With DFT-PBEsol, we obtain for a cadmium-for-silver substitution (Cd<sub>Ag</sub>) in AgHg<sub>2</sub>AlS<sub>4</sub> in No. 121 (1 in 5) a substitution energy of -0.21 eV.

With DFT-r2SCAN, we obtain for a germanium-for-aluminum substitution (Ge<sub>Al</sub>) (site 2 of 2) in Al<sub>2</sub>B<sub>3</sub>As<sub>3</sub>Sb<sub>2</sub> in No. 5 (1 in 10) a substitution energy of 1.51 eV.

Calculations on a germanium-for-gallium substitution (Ge<sub>Ga</sub>) in Y<sub>2</sub>IrGa<sub>3</sub> in No. 194 (1 in 18) with PET-MAD-S 1.6 (machine-learned potential) yield a substitution energy of 0.21 eV.

With DFT-HSE06, we obtain for the (101) surface of SrCa2Au3 in P4/mmm (10.3 Å film) a work function of 2.95 eV.

Calculations on a gold-for-titanium substitution (Au<sub>Ti</sub>) (15-fold site) in hexagonal Ti<sub>5</sub>Si<sub>3</sub> (1 in 20) with MACE-MPA-0 (machine-learned potential) yield a substitution energy of 1.08 eV.

With DFT-r2SCAN, we obtain for Cu<sub>2</sub>Ag<sub>4</sub>Au<sub>2</sub>Al in No. 8 a mean distance from Au to its 12 nearest neighbours of 2.833 Å and a mean distance from Cu to its 12 nearest neighbours of 2.800 Å.

With DFT-r2SCAN, we obtain for Ga<sub>2</sub>InB<sub>3</sub>AsSb<sub>5</sub> in No. 25 a calculated band gap of 0.00 eV.

With DFT-PBEsol, we obtain for TaVFe in No. 74 a density of states within about 0.4 eV of the Fermi level of 1.179 states/eV per atom, a shear modulus (Hill average) of 87.01 GPa, a Young's modulus (Hill average) of 233.7 GPa, a Poisson's ratio (Hill average) of 0.343, a longitudinal speed of sound in a polycrystal of 5.539 km/s and a transverse speed of sound in a polycrystal of 2.707 km/s.